According to DFT-LDA, CH₆F₆N₃As [R3̄m] (pressure: 6 GPa) has a computed band gap of 2.6 eV.

At the GLLB-SC level, Ga₂S₃ [Cm] (+0.8% axial strain in the [001] direction) shows a computed band gap of 3.0 eV. In experiments on unstrained Ga2S3 (α), the optical gap is 3.42 eV (77 K).